With LDA, we obtain for HgZn (R-3m) (remark: doubtful: it relaxed to a cell whose proportions differ from the given one's by over 8%) a density of states within about 0.2 eV of the Fermi level of 0.326 states/eV per atom and a mean Fermi velocity of 13.14 10⁵ m/s.